DFT results

At the r2SCAN+rVV10 level, a Cl atom (in ClF; bonded to F, and to O of the surface) of reacted ClF3 (split into ClF2 (on In and O) and F (on In)) on In<sub>2</sub>O<sub>3</sub>(111) (bixbyite, clean surface) (0.56 nm⁻² coverage) (remark: other products may be lower) shows a Cl–F bond length of 1.69 Å, a distance from adsorbate Cl to the bonded surface O atom of 1.54 Å and a Δz above the uppermost heavy atom of the adsorbate-free surface of 1.8 Å. At the r2SCAN with a full core hole level, an O atom (neighbours Ga at 1.83 Å (which has 4 O), Zn at 1.96 Å (4 O), Zn at 2.00 Å (4 O)) in Ga-Zn-O in the amorphous phase (Ga:Zn at. ratio 2:1) (quenched structure 4, no defects, broadening of 1 eV, energy axis shifted so the ZnO peak matches experiment) (remark: not checked against measurements; a learned potential made the glass) shows a peak absorption cross section at the oxygen K edge (1st peak out of 2) of 1.26 Mb and an oxygen K-edge photoabsorption cross section at peak 2 of 2 of 0.84 Mb. At the ωB97M-V//ωB97X-D3(BJ) level, gaseous La(OH)(OiPr) (name: hydroxo(isopropoxo)lanthanum) (remark: not checked against measurements) shows an adiabatic electron affinity of 0.63 eV. According to DD-PBE0 on HSE06 geometries, C on the O site next to Zr on the Hf site (C<sub>O</sub>–Zr<sub>Hf</sub>) in HfO<sub>2</sub> (hafnium(IV) oxide) (space group Pca2<sub>1</sub>) (charge -1, spin 1/2, on the O site with 4 Hf at a mean 2.18 Å, about C1 symmetry, nucleus: O with 4 Hf at 2.12 to 2.27 Å, 2.53 Å from the atom with the most spin) (remark: this charge is never the stable one; the electron may be partly the host's own) has a ¹⁷O isotropic hyperfine coupling constant of -32.2 MHz, an anisotropic part b of the ¹⁷O hyperfine interaction (A∥ = a<sub>iso</sub> + 2b) of -10.3 MHz, a quadrupolar coupling constant χ of oxygen-17 of -1.14 MHz and a net unpaired spin inside the atomic Voronoi polyhedron of 0.066 electrons. At the transition-state theory with Eckart tunneling on ωB97M-V//ωB97X-D3(BJ) level, the gas-phase protolysis InCp + CH3C(O)OH → In(CH3C(O)O) + CpH (remark: this method missed its lab check on rates) shows a log10 k at 100 °C (high-pressure limit, k in cm³ molecule⁻¹ s⁻¹) of -21.1, a log10 k at 200 °C (high-pressure limit, k in cm³ molecule⁻¹ s⁻¹) of -19.8, a log10 k at 300 °C (high-pressure limit, k in cm³ molecule⁻¹ s⁻¹) of -18.8 and a log10 k at 400 °C (high-pressure limit, k in cm³ molecule⁻¹ s⁻¹) of -18.1. According to r2SCAN on HSE06 geometries, In on Ga's site next to Li on Ga's site in wurtzite GaN (space group P63mc) (charge 0, spin 1, about C1 symmetry, nucleus: Li with 4 N at 1.91 to 2.26 Å, part of the defect, 2.26 Å from the atom with the most spin) has a ⁷Li isotropic hyperfine coupling constant of -9.48 MHz, an anisotropic ⁷Li hyperfine constant b (A∥ = a + 2b) of -1.15 MHz, a quadrupole coupling constant χ(⁷Li) of 0.36 MHz and a net unpaired spin inside the atomic Voronoi polyhedron of 0.045 electrons. At the HSE06 level, C on Al's site next to Ga on Al's site in alpha-Al2O3 (space group R-3c) (in its lowest form at each charge) (remark: the supercell may bias an open shell's anisotropy; not checked against measurements) shows a P<sub>min</sub> (q = +2, E<sub>F</sub> at VBM), lowest principal value of the elastic dipole tensor P<sub>ij</sub> (P > 0 for expansion) of 0.2 eV, a median eigenvalue of P<sub>ij</sub> for q = +2 and E<sub>F</sub> = E<sub>v</sub> (positive = lattice expansion) of 2.4 eV and a maximum eigenvalue of the elastic dipole tensor P<sub>ij</sub> for q = +2 and E<sub>F</sub> = E<sub>VBM</sub> (positive = expansive) of 27.2 eV. According to HSE06 ΔSCF on r2SCAN+rVV10 geometries, a surface O atom (bonded to Si, and to Si of the adsorbate; 0.1 Å below the adsorbate-free surface's top heavy atom; one of 2 alike) beside the adsorbed product of the step O-H* + O-SiH2Cl* → (O)2SiH2* + HCl (earlier: SiH2Cl2 binds at O-H and loses Cl as HCl) on OH- and H-passivated Si(100)-2×1 (one of each per dimer, OH lining one side of the row and H the other) (0.85 nm⁻² coverage) (remark: its lab check passed, but had no case like this; the surface is metastable, as it has a lower form; the product may have lower forms) has an O 1s binding energy (referenced to the vacuum level of the adsorbate-free surface, calibrated to one measured line) of 535.98 eV. At the transition-state theory with Eckart tunneling on ωB97M-V//ωB97X-D3(BJ) level, the protonolysis reaction Ga(CH<sub>3</sub>O)(CH<sub>3</sub>)<sub>2</sub>(g) + CH<sub>3</sub>OH(g) → Ga(CH<sub>3</sub>O)<sub>2</sub>(CH<sub>3</sub>)(g) + CH<sub>4</sub>(g) (remark: this method missed its lab check on rates) shows a log10 k at 100 °C (high-pressure limit, k in cm³ molecule⁻¹ s⁻¹) of -21.5, a log10 k at 200 °C (high-pressure limit, k in cm³ molecule⁻¹ s⁻¹) of -20.1, a log10 k at 300 °C (high-pressure limit, k in cm³ molecule⁻¹ s⁻¹) of -19.1 and a log10 k at 400 °C (high-pressure limit, k in cm³ molecule⁻¹ s⁻¹) of -18.4. At the r2SCAN level, interstitial O near the Al<sub>2</sub>O<sub>3</sub>/Ga-terminated GaAs(001) interface (0.7 Å into the GaAs from interface 2, the lower cation-terminated (001) face of GaAs against Al2O3, bonded to 4 Al at charge 0, bonded to 2 Al at charge -2) (remark: one site in one model; shallow levels aren't counted; the defect moves or rebonds away from this site; its depth differs with its charge) shows a stable charge state at the VBM of GaAs of 0.00 e and a q (E<sub>F</sub> at GaAs CBM) of -2 e. At the HSE06 on r2SCAN geometries level, an O atom (bonded to 1 In and 2 Ga; 3.62 Å from the defect) at an O vacancy (charge 0; the missing O was bonded to 3 Ga; nearest metals Ga at 1.5 Å, Ga at 1.6 Å, Ga at 2.6 Å, In at 3.1 Å and Ga at 3.4 Å) in In-Ga-O in the amorphous phase (In:Ga at. ratio 1:2) (remark: such values missed their lab check; a learned potential made the glass) shows a ¹⁷O quadrupolar coupling constant C_Q of 6.68 MHz. At the ωB97M-V/SMD//B3LYP-D4 level, the aqueous cleavage of the Ge-Si bond of Ge(OH)-Si at a corner of a ten-atom cage cut from silicon and capped with H, as on a (111) face, with Si elsewhere (a cluster model of SiGe) by F⁻ (3 extra explicit H2O, [etchant] = 1 M, direct route, no adduct) (remark: this method missed its lab check; ωB97M-V's barriers for Ge and SiGe are far above those from measured etch rates) shows a ΔG‡ at 25 °C (maximum rise in G from the reactants or any prior minimum) of 148.3 kJ mol⁻¹, a log10(k<sub>Eyring</sub>/s⁻¹) per bond at 25 °C with 1 mol/L etchant of -13.2 and a log_10 of the second-order transition-state theory rate constant per bond in M⁻¹ s⁻¹ (25 °C, dilute limit) of -13.2. At the LDA level, polar orthorhombic (Pca21) ZrO2 with N on 3.12% of the anion sites and compensating vacancies on 1.56% of the O sites ((111) film at +2% biaxial strain, Zr32O61N2 cell, uniform polarization reversal through the tetragonal structure) (remark: not checked against measurements; probably an upper bound; the tetragonal structure is distorted) shows an energy barrier for polarization reversal of 19.4 meV per formula unit. At the rev-vdW-DF2 level, an ordered monolayer of the alkene C8H8 (C-H* + R-CH=CH2 → C-CH2CH2R*, R = phenyl) on H-passivated diamond(111) surface, with every outermost C atom capped by one H (packing density 3.65 molecules/nm², 1 per supercell) shows an average number of bonds to the surface of 1 per molecule and a bond length from the molecule's C to the surface's C of 1.59 Å. According to HSE06, Ag on the Al site (Ag<sub>Al</sub>) in ordered Ga<sub>0.75</sub>Al<sub>0.25</sub>P (space group P-43m) (ordered alloy, chemical potentials referenced to the elemental phases) (remark: not converged with the cell's size; not checked against measurements) has a defect formation energy at the valence band maximum (q = +1) of 3.94 eV. According to ωB97M-V/SMD//B3LYP-D4 with no outer waters, aqueous [Mo(C2H4NO2)(H2O)4]²⁺ (octahedral, quartet, ligand bound by 1 amine N and 1 carboxyl O; ligand, in any protonation state: glycinate) has an intrinsic atomic orbital partial charge on molybdenum of 1.52 e, a net IAO partial charge on the bound glycinate of -0.36 e, an IAO group charge averaged over the water ligands of 0.21 e, an IAO partial charge of the most positively charged hydrogen atom of 0.451 e and a Mo spin population of 2.89. At the HSE06 ΔSCF on r2SCAN geometries level, C on the S site next to Ti on the Mo site (C<sub>S</sub>–Ti<sub>Mo</sub>) in 2H-moly disulfide (space group P6<sub>3</sub>/mmc) (2H polytype, at the measured lattice, charge 0, atom: S with 1 C at 2.01 Å, 2 Mo at 2.42 Å and 1 Ti at 2.43 Å, 2.0 Å from the defect) (remark: such values missed their lab check, which had only other elements) shows a S 2p core-level shift relative to the perfect crystal of 0.63 eV. At the r2SCAN+rVV10 level, the ligand transfer F* + AlCl2(CH3) → Cl* + AlFCl(CH3), which hands Cl to a top Hf atom (originally bonded to 6 F) on HfF4(100) (1.52 nm² cell) (remark: this method missed its lab check on barriers) shows a transition-state energy relative to the initial state of the path of 0.09 eV, a TS energy relative to separated reactants of -1.48 eV, a transition-state energy relative to the adsorbed products of 0.57 eV and an overall barrier height with desorption, max(E<sub>j</sub> − E<sub>i</sub>) for state j after state i of 2.05 eV. At the r2SCAN+rVV10 level, a vacuum-separated ZrO<sub>2</sub> (211) slab containing 5 cation planes and constructed from the antipolar orthorhombic structure (space group Pbca) (Miller indices refer to a 10.1 × 5.3 × 5.1 Å cell, 4 O per 91 Å² cell on each surface replaced by 2 F each) (remark: not checked against measurements) shows a mean surface M–(μ_3-O) bond distance of 2.14 Å, a mean net Bader charge of surface O coordinated to 3 metal atoms of -1.30 e, a mean surface M–(μ_4-O) bond distance of 2.19 Å and a mean net Bader charge of surface O coordinated to 4 metal atoms of -1.34 e. At the PBEsol ΔSCF on r2SCAN+rVV10 geometries level, a C atom (bonded to 2 H, N and C; C-N 1.50 Å, C-C 1.52 Å) of intact adsorbed Hf(NEtMe)4 on clean (0001) surface of β-Si<sub>3</sub>N<sub>4</sub> (0.67 nm⁻² coverage) (remark: its lab check passed, but had no case like this; the surface is metastable, as it has a lower form; partly dissociated, with a bond stretched by over 18%) shows a C 1s binding energy (referenced to the vacuum level of the adsorbate-free surface, calibrated to one measured line) of 290.64 eV. According to r2SCAN+rVV10, the reaction O-H* + O-Pd(hfac)* → (O)2Pd* + Hhfac (later ligand exchange; following O-H* + Pd(hfac)2 → O-Pd(hfac)* + Hhfac; the grafted Pd is bonded to one O and one OH of the surface) on SiO<sub>2</sub> (amorphous, OH coverage 4.1 nm⁻²) (periodic cell with a 1.45 nm² cross section) (remark: this method missed its lab check on barriers; may be largely strain; one patch of a glass that a learned potential made) has an E<sub>TS</sub> − E<sub>IS</sub> (activation barrier from the start of the path) of 1.39 eV and a reverse energy barrier from the product state before desorption of 0.08 eV. At the PBEsol level, the band of the Ga-O stretch of O bonded to Ga and Zn (mixed with the motion of the slab's own bonds; Zn-O stretch of O bonded to Ga and Zn; one mode per cell) at the reacting site after the step O-H* + O-ZnEt* → (O)2Zn* + C2H6 (earlier: ZnEt2 binds at O-H and loses Et as C2H6) on amorphous InGaZnO4 with 6.9 OH per nm² (1.2 nm² cell) (remark: not checked against measurements; one small patch, and a learned potential made the glass; the product may have lower forms; rough, from few k-points) shows an IR intensity per cell summed over both in-plane directions of 240 km/mol. According to r2SCAN+rVV10, rock-salt Al<sub>0.75</sub>Sc<sub>0.25</sub>N co-doped with 4.17 at.% Zn and 4.17 at.% Si (cation basis) (fully relaxed Al<sub>32</sub>Sc<sub>12</sub>Si<sub>2</sub>Zn<sub>2</sub>N<sub>48</sub> supercell, one special quasi-random structure) has an effective coordination number of silicon of 5.9, an average bond distance of Si to its bonded neighbors of 1.967 Å, an effective coordination number of nitrogen of 5.7 and an average bond distance of N to its bonded neighbors of 2.072 Å. At the HSE06 level, Pb on Mg's site in MgO (space group Fm-3m) (charge +1, spin 1/2, about Oh symmetry, nucleus: Pb with 6 O at 2.24 Å, part of the defect and with the most spin) shows a net unpaired spin inside the atomic Voronoi polyhedron of 0.294 electrons, a site-projected net spin of s character (PAW sphere) of 0.334 electrons, a net p-electron spin within the atom's projector augmented-wave sphere of -0.024 electrons and an atomic d spin population ρ<sub>d</sub> (PAW sphere) of -0.002 electrons.